DFT results

Q: What does r²SCAN+rVV10 give for a Cs6AlSb3(010) slab (P2_1/m, no. 11) (9.7 Å slab)?
A: The electron affinity (EA) is 1.79 eV.

Q: What does DFT-PBEsol give for an aluminium monoxycarbide(110) slab (I-42d, no. 122) (4.7 Å slab)?
A: The electron affinity (EA) is 4.43 eV.

Q: What does optB88-vdW give for the (10-10) surface of RbTlI2 (R-3m) (7.2 Å film)?
A: The electron affinity (EA) is 2.25 eV.

Q: What does DFT (r2SCAN) give for the (100) surface of Sr2CuCrO3S (P4/nmm) (3.9 Å film)?
A: The electron affinity (EA) is 1.32 eV.

Task: estimate the HISS result for a BeGeN2(100) slab (Pna2_1, no. 33) (7.7 Å slab).
Answer: electron affinity (EA) 3.35 eV

Task: estimate the HISS+SOC result for a SrScAgTe3(010) slab (P2_1/m, no. 11) (8.5 Å slab).
Answer: electron affinity (EA) 3.25 eV

Q: What does r²SCAN+D4 give for a free-standing 2D crystal of BaBi2F12 (P-1, no. 2) (2L)?
A: The electron affinity (EA) is 7.51 eV.

Q: What does DFT (LDA) give for a Mg2CdZn2Se5(100) slab (Imm2, no. 44) (6.2 Å slab)?
A: The electron affinity (EA) is 4.05 eV.

Q: What does BEEF-vdW give for a Ga3AlPSb3(11-20) slab (P3m1, no. 156) (10.5 Å slab)?
A: The electron affinity (EA) is 4.08 eV.

Q: What does hybrid DFT (HSE06) give for a RbLiRhF6(11-20) slab (P312, no. 149) (7.9 Å slab)?
A: The electron affinity (EA) is 6.90 eV.

Q: What does DFT-PBEsol give for a GaAlN2(100) slab (Pca2_1, no. 29) (10.9 Å slab)?
A: The electron affinity (EA) is 3.56 eV.

Q: What does DFT (r2SCAN) give for a LiPoO2Br(001) slab (P2_1/m, no. 11) (14.3 Å slab)?
A: The electron affinity (EA) is 3.91 eV.

Q: What does TASK give for the (001) surface of FrGaS2 (C2/c) (8.2 Å film)?
A: The electron affinity (EA) is 1.24 eV.

Q: What does HSE06+D3 give for a free-standing 2D crystal of Sb2SSe2 (R-3m, no. 166) (1 monolayer)?
A: The electron affinity (EA) is 4.73 eV.

Task: estimate the DFT (r2SCAN) result for a Rb2Pt3S4(110) slab (Fmmm, no. 69) (5.5 Å slab).
Answer: electron affinity (EA) 2.96 eV

Task: estimate the rev-vdW-DF2 result for a barium aluminum sulfide(100) slab (P4/nbm, no. 125) (11.5 Å slab).
Answer: electron affinity (EA) 3.15 eV

Q: What does DFT-PBEsol give for the (100) surface of In3Al2P5 (C2) (4.5 Å film)?
A: The electron affinity (EA) is 4.75 eV.

Q: What does TM give for a free-standing 2D crystal of HfZrTiS6?
A: The electron affinity (EA) is 5.50 eV.

Q: What does HISS give for the (100) surface of Tl2MnSiSe4 (I-42m) (7.9 Å film) (remark: not the ground state)?
A: The electron affinity (EA) is 4.94 eV.

Q: What does HSEsol give for a CsTiSeS2(110) slab (P-1, no. 2) (13.7 Å slab)?
A: The electron affinity (EA) is 3.38 eV.

Task: estimate the DFT-PBEsol result for the (11-20) surface of Sr2AsCl (R-3m) (8.9 Å film).
Answer: electron affinity (EA) 2.58 eV

Q: What does r²SCAN+D3(BJ)-ATM give for the (001) surface of RbPO3 (P21/c) (12.0 Å film)?
A: The electron affinity (EA) is 0.60 eV.

Q: What does rVV10 give for a free-standing 2D crystal of MgV2O2F8 (C2/m, no. 12) (1 monolayer)?
A: The electron affinity (EA) is 6.60 eV.

Q: What does DFT (r2SCAN) give for a Ga2AlP2Sb(010) slab (Cm, no. 8) (8.0 Å slab)?
A: The electron affinity (EA) is 4.08 eV.

Task: estimate the HLE16 result for the (100) surface of Na4LiI5 (Immm) (8.9 Å film).
Answer: electron affinity (EA) 2.16 eV

Task: estimate the HLE17 result for a sheet of Hf2S3Te (Pm) (1 layer) (remark: doubtful).
Answer: electron affinity (EA) 6.10 eV

Task: estimate the HISS result for a LaCuO3(110) slab (Pbcm, no. 57) (7.6 Å slab).
Answer: electron affinity (EA) 3.05 eV

Q: What does DFT-PBEsol give for a strontium trisulfide(100) slab (P-42_1m, no. 113) (6.7 Å slab)?
A: The electron affinity (EA) is 4.03 eV.

Task: estimate the MS2 result for a free-standing 2D crystal of LiO2Cl.
Answer: electron affinity (EA) 1.15 eV

Q: What does HSEsol give for the (100) surface of Na2InGaSe4 (I-4) (6.7 Å film)?
A: The electron affinity (EA) is 3.87 eV.

Q: What does r²SCAN-L give for a free-standing 2D crystal of Sn4SSe7 (Cm, no. 8) (2L) (remark: doubtful)?
A: The electron affinity (EA) is 5.10 eV.

Q: What does hybrid DFT (HSE06) give for a MgBeZn2Te4(11-20) slab (P3m1, no. 156) (6.4 Å slab)?
A: The electron affinity (EA) is 3.24 eV.